1. clean Si(001)-2×1, gain peak (mostly the scissor of BH2 bonded to two Ge) in the infrared difference spectrum (after less before, reacting groups only, field normal to the surface, 20 cm-1 line width) of the step BH3(g) → BH2* + H* (at the two atoms of one dimer (bare Ge and bare Ge)), 2.4 nm² cell: r²SCAN+rVV10 (remark: not checked against measurements; this method's intensities are noisy on Si and Ge, and weak ones by twofold or more; the product may have lower forms) per-cell gain in infrared absorption intensity, given as that of one equally tall line 8.5 km/mol
2. β-Si3N4(0001) with surface densities of 6.0 nm⁻² for NH2 and 6.0 nm⁻² for NH, gain peak (mostly the bend of CH bonded to two C and Hf) in the infrared difference spectrum (after less before, reacting groups only, field normal to the surface, 20 cm-1 line width) of the step N-H* + HfCp(NMe2)3 → N-Hf(C5H5)(NMe2)2* + HNMe2, 1.5 nm² cell: r²SCAN+rVV10 (remark: not checked against measurements; the product may have lower forms) per-cell gain in infrared absorption intensity, given as that of one equally tall line 11 km/mol
3. (101) surface of α-cristobalite SiO2 with 4.9 Q³ silanols/nm², gain peak (mostly the O-H stretch of OH bonded to Si; the lower in wavenumber of 2 such) in the infrared difference spectrum (after less before, reacting groups only, field normal to the surface, 20 cm-1 line width) of the step O-H* + SiH2I2 → O-SiH2I* + HI, 1.6 nm² cell: r²SCAN+rVV10 (remark: not checked against measurements; the product may have lower forms) per-cell gain in infrared absorption intensity, given as that of one equally tall line 110 km/mol
4. hydroxylated m-HfO2(-111) surface (OH coverage: 2.3 nm⁻² terminal, 2.3 nm⁻² bridging), gain peak (mostly the C-O stretch of CO bonded to Mo; the higher in wavenumber of 2 such) in the infrared difference spectrum (after less before, reacting groups only, field normal to the surface, 20 cm-1 line width) of the step Mo(CO)6 → Mo(CO)5* + CO, 1.3 nm² cell: r²SCAN+rVV10 (remark: not checked against measurements; the product may have lower forms) per-cell gain in infrared absorption intensity, given as that of one equally tall line 160 km/mol
5. OH/H-terminated Ge(100)-(2×1) (one of each per dimer, all OH on the same side of the dimer row), gain peak (mostly the O-H stretch of hydrogen-bonded OH bonded to Ge) in the infrared difference spectrum (after less before, reacting groups only, field normal to the surface, 20 cm-1 line width) of the step O-H* + Hf(NEtMe)4 → O-Hf(NEtMe)3* + HNEtMe, 1.3 nm² cell: r²SCAN+rVV10 (remark: not checked against measurements; this method's intensities are noisy on Si and Ge, and weak ones by twofold or more; the product may have lower forms) per-cell gain in infrared absorption intensity, given as that of one equally tall line 320 km/mol
6. pristine Mo(110) slab, gain peak (mostly the wag of CH2 bonded to C and S) in the infrared difference spectrum (after less before, reacting groups only, field normal to the surface, 20 cm-1 line width) of the step EtSH → SEt* + H* (EtSH dissociates at a bond to H), 1.1 nm² cell: r²SCAN+rVV10 (remark: not checked against measurements; the product may have lower forms) per-cell gain in infrared absorption intensity, given as that of one equally tall line 7.8 km/mol
7. bare (0001) surface of α-Al2O3, gain peak (mostly the antisymmetric C-H stretch of CH3 bonded to Si) in the infrared difference spectrum (after less before, reacting groups only, field normal to the surface, 20 cm-1 line width) of the step SiMe3(NMe2) → SiMe3* + NMe2*, 1.4 nm² cell: r²SCAN+rVV10 (remark: not checked against measurements; the product may have lower forms) per-cell gain in infrared absorption intensity, given as that of one equally tall line 7.4 km/mol